Simulation summary

crystal & system & functional & remark & result \\
\hline
V_O + S near the interface of a-Al2O3 on a-InGa3Zn2O8 & depth in a-InGa3Zn2O8 = 0.3 Å, relative to interface 1 & HISS & one site in one model; shallow levels aren't counted; the passivant doesn't stay bonded at the defect; includes a wider rearrangement of the stack; a more oxidized form may be more stable; a charge that is stable in HSE06 wasn't tried in r2SCAN; its depth differs with its charge & stable charge state q at EF = EV (amorphous InGa3Zn2O8) 6 e \\
O_i near the a-HfO2/a-InGa3Zn2O8 interface & 0.2 Å into amorphous InGa3Zn2O8 from interface 1, bonded to 1 Hf + 1 O + 1 Zn at charge 0 and to 1 Hf + 1 In + 1 Zn at charge -2 & HSE06 & one site in one model; shallow levels aren't counted; includes a wider rearrangement of the stack; the defect moves or rebonds away from this site; its depth differs with its charge & stable charge state q at EF = EV (amorphous InGa3Zn2O8) 0.00 e; stable charge q with the Fermi energy at the amorphous InGa3Zn2O8 conduction-band edge -2 e \\